First-principles data

## clean Cu(111), one impact of a neutral 50 eV Ar atom, incidence angle 55° from the surface normal, impact parameters 1.03 and 1.82 Å to two top-layer Cu atoms, slab at 0 K, depth measured from the topmost host atom, positive inward
r2SCAN molecular dynamics results
remark: one trajectory, not a mean
distance from the projectile to the nearest atom at 26.1 fs: 1.85 Å
distance from the projectile to the nearest atom at 30.6 fs: 1.46 Å
distance from the projectile to the nearest atom at 31.6 fs: 1.44 Å
distance from the projectile to the nearest atom at 45.8 fs: 1.72 Å
distance from the projectile to the nearest atom at 66 fs: 2.55 Å
distance from the projectile to the nearest atom at 80.8 fs: 3.24 Å

## GaN(0001) at an Cl coverage of 3/4 relative to the outermost Ga atoms, one impact of a neutral 25 eV Xe atom, θ = 0° from the surface normal, impact parameter b = 1.42 Å (Cl, height 1.8 Å) and 0.16 Å (Ga, depth 0.1 Å), T_slab = 0 K, depth = 0 at the topmost host atom, negative above
r2SCAN molecular dynamics results
remark: one trajectory, not a mean
distance from the projectile to the nearest atom at 78.9 fs: 2.10 Å
distance from the projectile to the nearest atom at 87.4 fs: 2.06 Å
distance from the projectile to the nearest atom at 154.3 fs: 2.81 Å
distance from the projectile to the nearest atom at 275 fs: 2.86 Å
distance from the projectile to the nearest atom at 381.7 fs: 2.97 Å
distance from the projectile to the nearest atom at 440.6 fs: 3.85 Å

## clean Mo(110), one impact of a neutral 50 eV Ar atom, incidence ⊥ surface, two top-layer Mo atoms 1.56 and 1.68 Å off the incident axis, slab T = 0 K, depth from the top host atom (+ below, − above)
r2SCAN molecular dynamics results
remark: one trajectory, not a mean
distance from the projectile to the nearest atom at 134 fs: 4.51 Å

## initially bare Si(100), with buckled dimers (p(2×2)), after adding 13.5 F per nm², one impact of a neutral 25 eV H atom, incident along the normal, on a line that passes 0.72 Å from F 1.0 Å above the top and 1.81 Å from Si 0.2 Å below the top, slab at 0 K, depths below the host's highest atom, negative above it
r2SCAN molecular dynamics results
remark: one trajectory, not a mean
distance from the projectile to the nearest atom at 0.1 fs: 2.85 Å
distance from the projectile to the nearest atom at 1 fs: 2.25 Å
distance from the projectile to the nearest atom at 2 fs: 1.66 Å
distance from the projectile to the nearest atom at 2.9 fs: 1.14 Å
distance from the projectile to the nearest atom at 3.8 fs: 0.78 Å
distance from the projectile to the nearest atom at 4.8 fs: 0.94 Å